Simulation summary

[DFT-PBEsol] RuIrAu2 (space group I-4m2): bulk modulus K = 260 GPa
[r2SCAN-L] Hf2ZrCN2 (space group I4/mmm): formation energy = -1.65 eV per atom
[DFT-HSE06] potassium platinum hydride (K2PtH4) (space group I4/mmm): computed minimum vertical band gap = 3.749 eV
[PET-OMat-S (machine-learned potential)] Cd4S3Se (space group Cm) (remark: without LO-TO splitting): highest-frequency Γ mode without LO–TO splitting = 271 1/cm
[PET-OMat-S (machine-learned potential)] ordered Sn0.375Ge0.25Si0.375 (space group P3m1), P = 0.5 GPa (remark: without LO-TO splitting): highest-frequency Γ mode without LO–TO splitting = 358 1/cm
[DFT-HSE06] zirconium iron oxide (ZrFe5O3) (space group P31m), at the lattice parameters of ZrTi5O3: density of states within about 0.2 eV of the Fermi energy = 0.228 states/eV per atom, electron spin polarization in an energy window around E_F = -66.20 %, largest atomic spin magnetic moment = 3.504 μ_B
[DFT-HSE06] scandium lithium copper oxide (Sc2LiCuO4) (space group R-3m), (2,2) superlattice: atomic volume = 12.7 Å3/atom
[DFT-r2SCAN] Mo4Ru3Al intermetallic (space group P4/mmm), at the lattice parameters of Ta4Ru3Al: computed band-gap energy = 0.00 eV